First-principles data

1. GeSi13 (R3m, no. 160): GFN1-xTB (tight binding) lowest ω_opt(Γ) (< 0 if imaginary) 50.55 cm⁻¹
2. ordered CoNiGe0.75Si1.25 (Pm, no. 6): DFT (r2SCAN) mean density of states in a window of roughly ±0.4 eV centred on E_F 0.344 states/eV per atom
3. In5GaP3As3 (Cm, no. 8): DFT (PBEsol) ΔE_f -0.2 eV per atom
4. Pb2TiVO6 (lead titanium vanadium oxide) (P4/mmm, no. 123): SCAN (remark: doubtful: it includes the strain energy of another functional's geometry) ΔE_f -2.4 eV per atom
5. KHgBr3 (R3c): DFT (PBE) ΔE_f -1.0 eV per atom [lab value: KHgBr3 (phase not stated): formation enthalpy = -550.2 kJ/mol]
6. intermetallic Ir5Co3Al8 (Pmmm, no. 47): DFT (PBE) magnetic moment per atom 0.1 μ_B/atom
7. TaNbRu2 (P4/mmm), -1.6% biaxial strain in the (001) plane: DFT (PBE) mean density of states in a window of roughly ±0.2 eV centred on E_F 0.830 states/eV per atom, Fermi velocity averaged over the Fermi surface 4.199 10⁵ m/s
8. OsSb2 (Pnnm), +2% uniaxial strain along [100]: DFT (PBEsol) strain energy per atom 5.557 meV/atom, tension-positive uniaxial stress 4.199 GPa
9. intermetallic AgAu5AlSn (R3m, no. 160): DFT (r2SCAN) mean density of states in a window of roughly ±0.2 eV centred on E_F 0.265 states/eV per atom
10. ordered MnSe0.5Te0.5 (P-6m2, no. 187), -0.8% equibiaxial strain in (0001): DFT (r2SCAN) largest local spin magnetic moment μ_spin 4.240 Bohr magnetons
11. L10 PtFe, -4.5% equibiaxial strain in (110): DFT (PBEsol) (remark: not the ground state) a-axis lattice constant 2.713 Å, unit-cell parameter c 3.486 Å, volumetric mass density 16.32 g/cm^3, nearest-neighbor distance averaged over all atoms 2.523 Å, d_min(Fe–first shell) 2.523 Å, longest Fe–X distance (X = first-shell neighbor) 2.713 Å [lab value: unstrained PtFe (ordered PtFe, P4/mmm): a = 2.719, c = 3.722 Å (small tetragonal cell); unstrained PtFe (tetraferroplatinum, P4/mmm): density = 15.07 g/cm³]
12. PbCdPF (P4/nmm): optB88-vdW Voigt–Reuss–Hill shear modulus 19.68 GPa, VRH-averaged elastic modulus E 52.95 GPa, elastic modulus C11 109.5 GPa, elastic modulus C12 37.31 GPa, elastic modulus C13 40.82 GPa
13. MoWO5 (molybdenum tungsten oxide) (I4mm, no. 107), with the lattice vectors of HfWO5: DFT (PBE) computed band gap 0.0 eV
14. LaYAl2O6 (lanthanum yttrium aluminum oxide) (R32, no. 155), +3.6% [11-20] uniaxial strain: DFT (r2SCAN) n_∞ (orientational average) 2.036
15. Sn3Si3CGe5 (P3m1, no. 156): DFT (PBEsol) atomic volume 23 Å³/atom
16. Co2PtNi2 (R-3m), -0.8% biaxial strain in the (0001) plane: PET-OMat-S (machine-learned potential) strain energy per atom 2.222 meV/atom, mean in-plane stress (negative in compression) -3.751 GPa
17. MgHg3Zn2O6 (magnesium mercury zinc oxide) (P3m1, no. 156): rVV10 volumetric mass density 7.870 g/cm^3, nearest-neighbor distance averaged over all atoms 2.062 Å, a-axis lattice constant 3.402 Å, unit-cell parameter c 17.95 Å, mean Hg-site bond distance (CN = 3) 2.276 Å
18. K2S2O4ClF (Pm, no. 6), -3% [100] uniaxial strain: DFT (PBEsol) (remark: doubtful) hole conductivity effective mass (directional harmonic mean) 0.535 m₀
19. ordered Li3P0.5As0.5 (P-6m2, no. 187): SCAN hole conductivity effective mass (directional harmonic mean) 0.564 m₀
20. Ta2O5 (tantalum oxide) (Pbam, no. 55), [100], [010] shear strain component = +3.6%: HSE06@PBE computed band gap 4.8 eV [lab value: Ta2O5 (phase not stated): band gap = 4.0 eV (n-type)]
21. ordered Cd0.5Hg0.5Se0.5Te0.5 (P3m1, no. 156): DFT (PBE) ΔE_f -0.4 eV per atom
22. KScO2 (potassium scandium oxide) (I41/amd, no. 141): vdW-DF ΔE_f -2.7 eV per atom
23. chalcopyrite CuBS2, (001)-plane biaxial strain: +2.4%, cell clamped out of plane: DFT (PBEsol) electron effective mass m* 0.44 m₀
24. NbTi2Se6 (niobium titanium selenide) (C2/m, no. 12): PBE+D3(BJ) mean density of states in a window of roughly ±0.2 eV centred on E_F 0.451 states/eV per atom